Calculated properties

An O atom (bonded to 2 In and 1 Ga at 1.91 to 2.15 Å) (the lower in coupling of 2 such) in amorphous In-Ga oxide (In:Ga = 1:2) (defect-free, quenched sample 3) was studied in r2SCAN meta-GGA (remark: such values missed their lab check; a learned potential made the glass), where its NQCC C_Q for ¹⁷O equals -2.78 MHz and its asymmetry η$_Q$ of the quadrupole coupling tensor equals 0.73.
Within transition-state theory on r2SCAN+rVV10, the etch step CH3Cl(g) → CH3 (on 1 Ru) + Cl (on 1 Ru) (CH3Cl breaking its C-Cl bond) on bare RuO2(110) (1.18 nm² cell) (remark: not checked against measurements; r2SCAN+rVV10's magnetism here may be an artefact) is found to have a base-10 logarithm of the forward rate per unoccupied site in s⁻¹, from the gas at 1 Torr, 250 °C of -1.2, a base-10 logarithm of the forward rate per unoccupied site in s⁻¹, from the gas at 1 Torr, 600 °C of -0.1, a log10 of the rate constant (s⁻¹) from the adsorbed state at 25 °C of -9.3, a log10 of the rate constant (s⁻¹) from the adsorbed state at 250 °C of -0.1 and a log10 of the rate constant (s⁻¹) from the adsorbed state at 600 °C of 4.8.
An O atom (bonded to 1 Si at 1.59 Å and 1 Ti at 1.88 Å with an angle of 148°; 3.2 Å from the defect's centre; 2.1 Å into the amorphous SiO2 from the electrode's outer plane) at O on N's site (in the electrode's outer plane) in a stack of TiN(001)/a-SiO$_2$/TiN(001) MIM structure with 1.7 added oxygen atoms per nm² was studied in r2SCAN ΔSCF (remark: atoms' shifts narrowly missed their lab check; one small model of the interface; the shift's zero is unsure by a few tenths of an eV), where its ΔBE(O 1s) vs. the defect-free a-SiO$_2$ average at 3–5.5 Å from the metal equals -1.79 eV.
Within optB88-vdW on rev-vdW-DF2 geometries, an ordered monolayer of the aminosilane C10H17NSi (O-H* + R-SiMe2(NMe2) → O-SiMe2R* + HNMe2, R = phenyl) on OH-terminated 4H-SiC(0001), one OH per outermost Si atom (remark: not checked against measurements; on the hexagonally stacked one of this polytype's two terraces; a small difference, which magnifies errors; at one density or more, the reference surface relaxed to a lower form) is found to have a reaction energy per additional molecule as coverage goes from 2.04 to 2.44 nm⁻² (negative if favourable) of 2.3 eV.
gaseous ZnMe(OEt) (name: ethoxo(methyl)zinc) was studied in binary-encounter-Bethe (BEB) theory on Hartree-Fock orbitals with an ωB97M-V threshold (remark: this method missed its lab check), where its peak value of the total electron ionisation cross-section Q$_{ion}$ equals 12.6 Å².
The reaction O-SnCl3* + H2O → O-SnCl2(OH)* + HCl (co-reactant's ligand exchange; following O-H* + SnCl4 → O-SnCl3* + HCl; the grafted Sn is bonded to one O of the surface) on SiO$_2$(101) (α-cristobalite, 4.9 single silanols/nm²) (1.63 nm² supercell) was studied in transition-state theory on r2SCAN+rVV10 (remark: this method missed its lab check on barriers; the products lie above the transition state), where its log10 of the rate constant (s⁻¹) for reaction from the adsorbed state at 400 °C equals 5.6.
Within RPBE//rev-vdW-DF2, the reaction CH2CH2N(CH2)CH2* → CH2CHN(CH2)CH2* + H* on Al-terminated Ni2Al3(10-11) (remark: not checked against measurements) is found to have a ΔE of reaction with adsorbates at infinite separation of 0.02 eV.
gaseous TiOF (name: fluorooxotitanium) was studied in binary-encounter-Bethe (BEB) theory on G0W0 levels//ωB97X-D3(BJ) (remark: not checked against measurements), where its k$_{iz}$ (Maxwellian, T$_e$ = 2 eV) equals 1.8e-16 m³/s, its k$_{iz}$ (Maxwellian, T$_e$ = 3 eV) equals 1.4e-15 m³/s, its k$_{iz}$ (Maxwellian, T$_e$ = 5 eV) equals 9e-15 m³/s and its k$_{iz}$ (Maxwellian, T$_e$ = 10 eV) equals 4.6e-14 m³/s.
Hf(HN(CH3)2)(N(CH3)2)(NH2) adsorbed on Hf/N-terminated HfN(100) was studied in RPBE//rev-vdW-DF2 (remark: the same calculation in rev-vdW-DF2 missed its lab check), where its reaction energy to form it from solid hafnium and gaseous CH$_4$, NH$_3$ and H$_2$ equals 2.95 eV.
Within r2SCAN+rVV10 on rescaled PBEsol geometries, the step along [1-10] on the (110) surface of MoSi2 (C11b structure, unreconstructed, one layer high) (remark: this method missed its lab check; not converged with the slab's thickness or the k-mesh) is found to have an E$_{step}$ per unit length (extrapolated to L → ∞ from terrace widths L = 7.8–15.6 Å) of 66.7 meV/Å.
Within HSE06 hybrid DFT, a complex of an O-site vacancy and Si substituting for Hf (VO–SiHf) in ordered Hf$_{0.5}$Zr$_{0.5}$O$_2$ (space group No. 7) (O position, neighbour shell 2 Hf + 1 Zr averaging 2.11 Å, spin moment 0 μB at q = 0, 1 μB at q = -1, metastable at q = -1) (remark: it has rearranged away from the named sites; the host also self-traps holes; such energies were too low in their lab check) is found to have a vertical photoluminescence energy for hole capture at charge -1 of 4.18 eV.
carbon substituting for oxygen together with added fluorine near the amorphous SiO$_2$/amorphous InGaZnO$_4$ interface (5.4 Å from interface 1 on the amorphous InGaZnO$_4$ side) was studied in HISS (remark: one site in one model; includes a wider rearrangement of the stack; a lower state of another sort isn't counted; an unsure charge correction; not checked against measurements), where its ΔE$_{pass}$ relative to F$_2$ molecules, E$_F$ at mid-gap of a-InGaZnO$_4$ (negative = exothermic) equals -4.34 eV and its energy change on passivation from HF, evolving 1/2 H$_2$, with the Fermi level at midgap of amorphous InGaZnO$_4$ (exothermic < 0) equals -1.30 eV.
Within HISS, substitutional F on the O site in amorphous In-Zn-O (In:Zn = 1:2) (remark: a learned potential made the glass; not checked against measurements) is found to have a standard deviation σ of the site-resolved reaction energies for filling oxygen vacancies of charge +2 from ½F$_2$ to give defects of charge +1 with the Fermi level at the bottom of the conduction band of 0.87 eV.
a V_O defect in the vicinity of the interface between a-Al$_2$O$_3$ and the (11$\bar{2}$0) surface of ZnO (5.6 Å from the interface 2 plane, in ZnO, coordinated to 4 Zn) was studied in HSE06 hybrid DFT (remark: one site in one model), where its M$_{tot}$ (spin) for charge state +2 equals 0.00 μB and its shortest distance between Zn atoms on opposite sides of the vacancy, charge state +2 equals 3.95 Å.
Li on Zn's site next to interstitial F in InGaZnO4 (space group P2/m) (with its cations ordered, net spin 2 μB at charge 0 and 1 μB at charge -1) was studied in HISS (remark: the same atoms are lower as another defect; from an extrapolated curve; such barriers missed their lab check, and real ones can be far lower), where its classical barrier for electron capture at charge state 0 (configuration-coordinate diagram) equals 0.09 eV and its hole capture barrier E$_b$ (classical, CCD, initial charge state q = -1) equals 0.00 eV.
F on O's site next to Ti on Zr's site in monoclinic ZrO2 (space group P21/c) (charge -1, spin 1, on the O site with 3 Zr at a mean 2.09 Å, about C1 symmetry, nucleus: O with 3 Zr at 2.12 to 2.20 Å and 1 Ti at 2.29 Å, 2.29 Å from the atom with the most spin) was studied in HSE06 hybrid DFT, where its ¹⁷O HFC principal value A$_{ii}$ (lowest in magnitude) equals 0.96 MHz, its oxygen-17 hyperfine interaction tensor eigenvalue with the middle absolute value equals 1.83 MHz, its largest-magnitude principal value of the ¹⁷O hyperfine tensor equals 2.89 MHz and its core correction A$_{1c}$ to the ¹⁷O Fermi-contact hyperfine coupling equals -0.07 MHz.